## ZrNbNiP (space group P21/m), neutral Zr vacancy, 32-atom cell, from the pure elements
hybrid DFT (HSE06) results
remark: doubtful: it includes the strain energy of another functional's geometry
defect formation enthalpy ΔHf: 4.40 eV

## ordered Sn0.25Ge0.375Si0.375 (space group Amm2, no. 38), point defect H_i (q = 0), 32-atom supercell, referenced to the pure elements
DFT (LDA) results
remark: doubtful: it includes the strain energy of another functional's geometry
defect formation enthalpy ΔHf: 0.96 eV